Computed values

When W3Ta3Co7 (space group R3m) is calculated with EAM (force field), the lowest zone-center optical phonon frequency (negative if imaginary) is 62.43 cm-1.
When Ge2Si (space group C2/m, monoclinic) (under 2 GPa pressure) is calculated with PET-OMat-S (machine-learned potential), the lowest zone-center optical phonon frequency (negative if imaginary) is 86.29 cm-1.
We ran MACE-MPA-0 (machine-learned potential) on CdMg2O6Zn3 (space group P3m1, trigonal) and found that its lowest zone-center optical phonon frequency (negative if imaginary) is 40.42 cm-1.
We ran DFT-r2SCAN on Hf3SnO8 (space group Cmmm) and found that its lowest zone-center optical phonon frequency (negative if imaginary) is -278.9 cm-1.
We ran DFT-PBEsol on hexagonal La2O3 (space group P-3m1) (+6.75% shear strain between [1-100] and [11-20]) and found that its lowest zone-center optical phonon frequency (negative if imaginary) is 103.0 cm-1.
When ZrO2 (space group P42/nmc) (+3% uniaxial strain along [001], other dimensions held) is calculated with rigid-ion Morse (force field) (remark: doubtful: this method may have relaxed the cell to another structure than the given one), the lowest zone-center optical phonon frequency (negative if imaginary) is 394.5 cm-1.
When a nanosheet of ordered WSe1.5S0.5 is calculated with DFT-PBE, the lowest zone-center optical phonon frequency (negative if imaginary) is 101.9 cm-1.
We ran Tersoff (force field) on wurtzite zinc monoxide ((0001) plane strained biaxially by -0.8%) and found that its lowest zone-center optical phonon frequency (negative if imaginary) is 71.63 cm-1.
When CuS4Y2 (space group I4/mmm, tetragonal) is calculated with DFT-PBE, the lowest zone-center optical phonon frequency (negative if imaginary) is -96.43 cm-1.
When Li2PdIn (space group F-43m) is calculated with vdW-DF2, the lowest zone-center optical phonon frequency (negative if imaginary) is 111.2 cm-1.
When a sheet of GeSe (on the lattice of SnSe) is calculated with MACE-MPA-0 (machine-learned potential), the lowest zone-center optical phonon frequency (negative if imaginary) is 55.26 cm-1.
When S4SnTi (space group P-3m1, trigonal) ((0001) plane strained biaxially by +1.6%) is calculated with PBE+D3(BJ), the lowest zone-center optical phonon frequency (negative if imaginary) is 32.03 cm-1.
When AuCoSn8 (space group C222, orthorhombic) is calculated with SevenNet-0 (machine-learned potential), the lowest zone-center optical phonon frequency (negative if imaginary) is 28.74 cm-1.
We ran rigid-ion Morse (force field) on TiSiO4 (space group I-4) and found that its lowest zone-center optical phonon frequency (negative if imaginary) is 79.97 cm-1.
When Fe3Mn (space group Cmmm, orthorhombic) is calculated with DFT-PBEsol (remark: doubtful), the lowest zone-center optical phonon frequency (negative if imaginary) is 123.7 cm-1.
We ran r2SCAN+rVV10 on ordered W0.5Mo0.5Te2 (space group P-6m2, hexagonal) and found that its lowest zone-center optical phonon frequency (negative if imaginary) is 22.74 cm-1.
We ran PET-OMat-S (machine-learned potential) on AlN6Sc5 (space group C2/m, monoclinic) and found that its lowest zone-center optical phonon frequency (negative if imaginary) is 159.3 cm-1.
When Al3As2Sb (space group Imm2, orthorhombic) (under uniaxial strain of +2% in the [010] direction) is calculated with DFT-PBEsol, the lowest zone-center optical phonon frequency (negative if imaginary) is 72.27 cm-1.
When Nb4IrCu3 (space group P4/mmm) is calculated with MACE-MPA-0 (machine-learned potential), the lowest zone-center optical phonon frequency (negative if imaginary) is 75.02 cm-1.
We ran r2SCAN+rVV10 on SSeSn (space group P-3m1, trigonal) and found that its lowest zone-center optical phonon frequency (negative if imaginary) is 24.82 cm-1.
When ordered GaTe0.25Se0.25S0.5 (space group P3m1, trigonal) is calculated with PBE+D3(BJ), the lowest zone-center optical phonon frequency (negative if imaginary) is 22.75 cm-1.
When C6Si5Sn (space group P3m1, trigonal) (under 6 GPa pressure) is calculated with PET-OMat-S (machine-learned potential), the lowest zone-center optical phonon frequency (negative if imaginary) is 85.99 cm-1.
When GaAl2P3 (space group Imm2) is calculated with DFT-PBEsol, the lowest zone-center optical phonon frequency (negative if imaginary) is 111.9 cm-1 and the average ε∞ is 9.050.
When ScInN2 (space group P3m1) (-3% biaxial strain in the (0001) plane) is calculated with DFT-PBEsol, the lowest zone-center optical phonon frequency (negative if imaginary) is 105.0 cm-1 and the average ε∞ is 6.786.